DFT results

HSE06 on r2SCAN geometries predicts that an O atom (bonded to 1 In, 1 Ga and 1 Zn; 3.82 Å from the defect) at interstitial H (charge -1; as H on metal; nearest metals Ga at 1.6 Å, Ga at 2.1 Å, Zn at 3.3 Å, In at 3.3 Å and Ga at 3.3 Å) in amorphous form of InGaZnO4 (remark: such values missed their lab check; a learned potential made the glass; usually not the lowest form at this charge) has a ¹⁷O quadrupole coupling constant (C_Q) of 3.71 MHz.